crystal	symmetry	system	method	remark	result
B4C	Cm, no. 8	As at an interstitial site	DFT (r2SCAN)	the guest may have taken a host atom's site	arsenic Bader net charge at a total defect charge of +3 -0.19 e; arsenic Bader net charge at a total defect charge of +2 -0.53 e; arsenic Bader net charge at a total defect charge of +1 -0.66 e
the aqueous cleavage of the B-O bond of [BF2(OH)-OH]⁻ by HF	-	3 further explicit waters, etchant at 1 mol/L, dissociative path	PBE0-D3(BJ)/SMD//B3LYP-D4	this method missed its lab check; the change with temperature is unreliable; rough, as its top isn't a saddle	log10 of the Eyring rate constant per bond (s⁻¹) at 80 °C and 1 M etchant 2.7
AsGa	F-43m, no. 216	coherent twin interface on the (111) plane, rotational twin	LDA on r²SCAN geometries	not checked against measurements	fault energy per unit area 23.7 mJ/m²
amorphous InZnO_x (In/Zn = 1/3)	-	Zn atom (neighbours O at 1.95, 1.96, 2.04 and 2.25 Å; nearest metal Zn at 2.64 Å; 1.75 Å from the defect) at an O vacancy (charge +1; the missing O was bonded to 2 In and 1 Zn; nearest metals Zn at 1.8 Å, In at 2.2 Å, In at 2.3 Å, Zn at 3.2 Å and Zn at 3.3 Å)	LAK on r²SCAN geometries	a learned potential made the glass; it may ionize in a larger cell; this form is never the stable one in HSE06	s contribution to the local spin moment in the PAW sphere 0.001 electrons; p-orbital spin population in the atom's PAW sphere 0.006 electrons; d contribution to the atomic spin moment inside the PAW sphere 0.014 electrons
gas-phase reaction Mg(iPr-amd)2 → Mg(iPr-amd) + iPr-amd	-	iPr-amd: N,N'-diisopropylacetamidinato	a collision-limit estimate on r²SCAN-D4//PBE0-D3(BJ)	not checked against measurements	log10(k∞,max/s⁻¹) at 200 °C -25.1; log10(k∞,max/s⁻¹) at 300 °C -17.0; log10(k∞,max/s⁻¹) at 400 °C -11.2
Ru(0001), with a quarter layer of O in hcp hollows (2×2)	-	surface Ru atom (bonded to H and 9 Ru; 1.2 Å below the adsorbate-free surface's top heavy atom; one of 2 alike) beside intact adsorbed ZrCp(NMe2)3, coverage 0.99 per nm²	r²SCAN ΔSCF on r²SCAN+rVV10 geometries	its lab check passed, but had no case like this	Ru 3d5/2 core-level binding energy relative to E_F (calibrated against one experimental peak) 279.56 eV; Ru 3d5/2 core-level shift with respect to the substrate line -0.44 eV; initial-state contribution to the Ru 3d5/2 core-level shift relative to the substrate peak -0.42 eV; relaxation contribution to the Ru 3d5/2 chemical shift with respect to the substrate peak -0.02 eV
ZrSi2	Cmcm	0.2 at.% excess Si	r²SCAN + dilute-defect thermodynamics	this method missed its lab check on diffusion in compounds	Q_eff (Si vacancy, ∥ c, 300 °C), formation plus migration 2.02 eV; E_a = E_f + E_m for diffusion along [001] mediated by Zr antisite-vacancy pairs at 300 °C, effective value 8.64 eV; effective activation energy of Si interstitial diffusion along the c axis at 300 °C (formation + migration) 3.33 eV
trisilylamine adsorbed on chlorinated monoclinic HfO2(-111), with 2.3 terminal Cl and 6.9 bridging Cl per nm²	-	undissociated, 0.76 molecules/nm²	HSE06-D3//r²SCAN+rVV10	not checked against measurements	binding energy to the surface (negative if bound) -0.65 eV
low-density non-crystalline InGaZnO4 (mass density 5.53 g/cm³)	-	O atom (bonded to 1 In, 1 Ga and 2 Zn; 3.06 Å from the defect) at an O vacancy (charge 0; the missing O was bonded to 2 In and 1 Ga; nearest metals In at 1.9 Å, In at 2.0 Å, Ga at 2.9 Å, Zn at 3.9 Å and Zn at 4.0 Å)	DFT (r2SCAN)	not checked against measurements; a learned potential made the glass; with the core hole its sign may differ	initial-state ΔBE(O 1s) vs. the O mean in the defect-free film 0.11 eV; initial-state chemical shift of the O 1s XPS binding energy from the same atom's defect-free value -0.20 eV
N on O's site in a stack of orthorhombic Hf0.5Zr0.5O2 between W(001) electrodes with 6.0 more O per nm²	-	1.3 Å from the outermost atomic plane of the electrode at interface 2, coordinated by 1 Hf and 2 W, 7.5×10¹³ cm⁻²	LAK	one site in one model	defect-induced gain in Bader electrons of the electrode -0.23; Bader charge of the N atom -1.56 e
ScI2(OH) → ScI(OH) + I (gas phase)	-	-	PBE0-D3(BJ)//ωB97X-D3(BJ)	not checked against measurements	ΔE_diss(0 K) 3.76 eV
clean W(110)	-	C atom (in C5H5; bonded to H and 2 C, and to W of the surface; C-C 1.47 to 1.48 Å, C-surface W 2.37 Å; one of 2 alike) of the adsorbed product of the step RuCp2 → Ru(C5H5)* + C5H5*, adsorption density 0.88 nm⁻²	r²SCAN on r²SCAN+rVV10 geometries	the product may have lower forms	ground-state Bader charge of C -0.35 e; Bader charge of C with the core hole (hole charge included) -1.22 e; increase in the adsorbate's Bader electron population with the core hole (an overestimate of the charge transfer) 0.88; initial-state C 1s CLS range over like atoms (max − min) 0.25 eV
AlH(acac) adsorbed on Rh(111)	-	acac: acetylacetonate	r²SCAN+rVV10//rev-vdW-DF2	the same calculation in rev-vdW-DF2 missed its lab check; the slab's lower magnetic state isn't used	reaction energy to form it from solid aluminum and gaseous CH4, H2O and H2 1.52 eV
ScAgSn	P-62m	r2SCAN structure	DFT-PBEsol	-	average carrier speed at the Fermi level 3.40 ×10⁵ m/s
monolayer WS2 on bilayer MoS2 with the bottom-to-top stacking sequence AbA BaB AcA	-	site order bottom to top, uppercase = anion, coherently strained layers	r²SCAN+rVV10	not checked against measurements	lattice constant 3.172 Å; biaxial strain in the MoS2 layer 0.02 %; biaxial strain in the WS2 layer -0.04 %; interlayer adhesion energy per interface 22.05 meV/Å^2; electrostatic potential jump from the vacuum below to the vacuum above -22.5 mV; perpendicular 2D polarization P_⊥ (positive from bottom to top) -0.199 pC/m
In-Ga-Zn oxide (amorphous, 2:1:3 metal atomic ratio)	-	O atom (bonded to 2 In and 1 Ga; 3.75 Å from the defect) at interstitial H (charge -1; as H on metal; nearest metals In at 1.7 Å, Ga at 2.6 Å, Zn at 2.7 Å, Ga at 2.8 Å and Zn at 3.1 Å)	DFT (r2SCAN)	such values missed their lab check; a learned potential made the glass; usually not the lowest form at this charge; includes a lasting rearrangement of the glass	¹⁷O quadrupolar coupling constant C_Q -5.03 MHz; η_Q 0.68
Hf(cyclo[CCHCHCHCH])Cl3 adsorbed on Hf/N-terminated HfN(100)	-	-	RPBE//rev-vdW-DF2	the same calculation in rev-vdW-DF2 missed its lab check	reaction energy to form it from solid hafnium and gaseous CH4, HCl and H2 -0.35 eV
gas-phase ion-pair formation e⁻ + C6H5I → Ph⁺ + I⁻ + e⁻	-	parent molecule: iodobenzene	ωB97M-V//ωB97X-D3(BJ)	not checked against measurements	thermochemical reaction threshold ΔE(0 K) 7.98 eV
gaseous Sn(O)H⁺	-	singlet, rearranged, cation of: hydridooxotin	ωB97X-D3(BJ)	-	zero-point energy correction 0.300 eV
the reaction Al(CH3CH(CH2)CH3)2* + TaI5* → Al(CH3CH(CH2)CH3)2I* + TaI4* on Al-terminated Al3Ta(110)	-	-	harmonic transition-state theory on rev-vdW-DF2	this method missed its lab check on barriers; close to its periodic image, so may depend on the cell's size; a lower minimum lies just before the saddle	log10 k_fwd (s⁻¹ per site, unit coverages) at 200 °C 13.0; log10 k_fwd (s⁻¹ per site, unit coverages) at 300 °C 13.1; log10 k_fwd (s⁻¹ per site, unit coverages) at 400 °C 13.0
Cl on O's site in amorphous In-Ga oxide (In:Ga = 3:1)	-	charge +1, as a chloride ion, with Cl bonded to Ga at 2.42 Å, In at 2.50 Å, Ga at 2.55 Å, In at 2.81 Å	DFT (r2SCAN)	a learned potential made the glass	highest harmonic frequency from a partial Hessian of the defect atoms only 296 cm⁻¹; Bader charge of that Cl -0.65 e
CuAl2	I4/mcm	interstitial O, under 1 bar of O2, if no compound forms	PBEsol on rescaled r²SCAN geometries	not checked against measurements; beyond the dilute limit, so only a formal value	log10 of the equilibrium concentration of dissolved O in atoms per host atom at 100 °C 45.3; log10 of the equilibrium concentration of dissolved O in atoms per host atom at 400 °C 22.8; log10 of the equilibrium concentration of dissolved O in atoms per host atom at 800 °C 12.5
Ir(ads) on Ir(111) (O precoverage: 7.8 atoms per nm²)	-	supercell area of 1.03 nm²	rev-vdW-DF2	-	shortest Ir_ads–Ir_surf distance 2.56 Å
Al3Ti	I4/mmm, no. 139	Sn diffusion by exchange with a vacancy, replacing aluminum, with an aluminum-site vacancy as its partner	RPBE on r²SCAN geometries	not checked against measurements; an upper bound; activation energies built on it missed their lab check	barrier to migration parallel to the (001) plane 0.87 eV; upper bound on the migration barrier for three-dimensional diffusion 1.42 eV; E_saddle,max (solute hops) − E_min (solute–vacancy pair) 0.66 eV
α-Al2O3	R-3c	Cu on Al's site, charge -2	DFT (r2SCAN)	such values missed their lab check, which had only other elements	initial-state E_B(defective) − E_B(pristine) for Al 2p, averaged over 3 atoms 2.9 Å from the defect center -0.97 eV; initial-state Al 2p BE shift vs. pristine bulk (one atom at 3.0 Å from the defect center, lower-valued of 2 distinct environments there) -1.30 eV; aluminum 2p initial-state chemical shift in binding energy, referenced to the perfect lattice and averaged over the 3 atoms in the higher-valued of 2 distinct sets lying 3.0 Å from the centre of the defect -0.82 eV
the reaction Si3H8* → SiH3SiHSiH3* + H* on Si-terminated Mo3Si(110)	-	-	harmonic transition-state theory on r²SCAN+rVV10//rev-vdW-DF2	the same calculation in rev-vdW-DF2 missed its lab check on barriers; it probably has a faster way to split	log10 of the forward rate constant in s⁻¹ at 200 °C 9.5; log10 of the forward rate constant in s⁻¹ at 300 °C 10.2; log10 of the forward rate constant in s⁻¹ at 400 °C 10.7; log10 of the reactive sticking coefficient at 300 °C 0.0
Cl at the Σ17 (530)/[001] STGB of body-centered cubic Mo	-	0.87 nm² per solute atom	DFT (r2SCAN)	only its sign was checked against measurements	Rice-Wang change in work of separation per solute atom, solute at its most stable site on either fracture surface (negative if embrittling) -4.45 eV; change in work of separation per unit area (solute at its most stable site on either fracture surface) -0.82 J m⁻²
unsupported (100) nanosheet comprising 6 cationic layers of orthorhombic Pbcn-ZrO2	-	indexing cell 5.0 Å × 5.6 Å × 5.2 Å, H2O uptake of 1 per 29 Å² per side	one-shot HSE06 on r²SCAN+rVV10 orbitals and geometries	this method missed its lab check; the Pbcn crystal isn't quite a minimum; sensitive to the arrangement of H; the k-mesh can miss a band edge	ionization energy from the bulk VBM averaged over both surfaces 8.00 eV
tetragonal Hf0.5Zr0.5O2 in P42/nmc with Al at 6.25% and Gd at 6.25% of the cation sites and O vacancies at 3.12% of the O sites for charge neutrality	-	0 GPa, Hf14Zr14Al2Gd2O62 quasirandom supercell, single configuration	DFT (LDA)	the same calculation in r2SCAN+rVV10 missed its lab check; the tetragonal cell is distorted, and is tetragonal only on average	average clamped static dielectric constant 26.9; minimum principal static dielectric constant (clamped, constant strain) 24.4; intermediate principal static dielectric constant at constant strain 26.3; largest principal static dielectric constant at fixed strain 30.0
oxidation of the Ge–Ge bond in the Ge model cluster GeH(OH)2-GeH3 by aqueous H2O2	-	3 additional explicit water molecules, 1 M etchant, stepwise oxidation	LC-ωPBE-D3(BJ)/SMD//B3LYP-D4	this method missed its lab check; in ωB97M-V/SMD it lies below a neighboring minimum, so is no barrier from that side	Gibbs activation energy ΔG‡ of TS1 measured from the separate reactants (2 H transfers with formation of the Ge-O bond, 25 °C) 87.6 kJ mol⁻¹
monolayer H-MoTe2 on a polar monolayer of α-In2Se3	-	2×2 on √3×√3 cells, rotated by 30°, the polar layer strained to fit, the polar layer's dipole away from H-MoTe2, which lies on its sixfold side	rev-vdW-DF2	not checked against measurements; rough, as the gap is nearly or fully closed	E_b 17.03 meV/Å^2; vertical separation between the closest atomic planes of neighboring layers 3.480 Å
antipolar orthorhombic (Pbca) Hf0.5Zr0.5O2 with Ge on 6.25% of the cation sites	-	clamped to the polar phase's (111) plane at +1% biaxial strain, in its own lowest orientation, one quasi-random Hf15Zr15Ge2O64 cell	DFT (LDA)	not checked against measurements	energy difference from the polar Pca2_1 film, E − E_film(Pca2_1) 17.1 meV per formula unit